Calculated properties

trigonal Ge11C in No. 156
functional: r2SCAN+D3(BJ)
average volume per atom: 21.0 Å3/atom